Calculated properties

MnFePd6 (P4/mmm), fixed MnFeNi6 cell / MS2 / density of states within about 0.2 eV of the Fermi energy: 0.579 states/eV per atom / spin polarisation near the Fermi level: -1.09 % / highest spin moment of any atom: 3.512 Bohr magnetons
1T-CrTe2 (P-3m1) / LDA / density of states within about 0.2 eV of the Fermi energy: 0.543 states/eV per atom / mean carrier speed at the Fermi energy: 4.745 10⁵ m/s / spin polarisation near the Fermi level: 56.08 % / highest spin moment of any atom: 2.540 Bohr magnetons
cubic CaMoO3, at 6 GPa / r2SCAN / density of states within about 0.2 eV of the Fermi energy: 0.337 states/eV per atom
NiAu2AgSn4 (P2/m) / PBE / density of states within about 0.2 eV of the Fermi energy: 0.391 states/eV per atom
AuIn3PAs3 (Amm2) / PBEsol / density of states within about 0.2 eV of the Fermi energy: 0.354 states/eV per atom
Sb4Bi3Br3 (C2/m), at 4 GPa / PBEsol (remark: doubtful) / density of states within about 0.2 eV of the Fermi energy: 0.377 states/eV per atom
RhHgPb4 (I422) / revTPSS / density of states within about 0.2 eV of the Fermi energy: 0.561 states/eV per atom
BaIr2B2 (I4/mmm) / PBE / density of states within about 0.2 eV of the Fermi energy: 0.253 states/eV per atom
BePbSTe (R3m), +2.4% [11-20] uniaxial strain / r2SCAN+rVV10 (remark: doubtful) / density of states within about 0.2 eV of the Fermi energy: 0.254 states/eV per atom
CaSnGe2 (P4/mmm) / PBEsol / density of states within about 0.2 eV of the Fermi energy: 0.422 states/eV per atom
CsCl-type LiAg (Pm-3m) / PBEsol / density of states within about 0.2 eV of the Fermi energy: 0.297 states/eV per atom / mean carrier speed at the Fermi energy: 10.12 10⁵ m/s
HfTi3N4 (Cmmm) / LDA / density of states within about 0.2 eV of the Fermi energy: 0.424 states/eV per atom